First-principles data

CCO adsorbed on O-precovered Rh(211) with 16.9 O atoms per nm², 1.07 nm² of surface per periodic cell
functional: rev-vdW-DF2
remark: the surface itself rearranges; the layer rearranges into a lower form than its reference; may include a further rebuilding of the surface; the layer is metastable
shortest C-Rh distance (adsorbate C, surface Rh): 2.00 angstrom
r(C–C) within the adsorbate: 1.35 angstrom
intra-adsorbate C–O bond length: 1.16 angstrom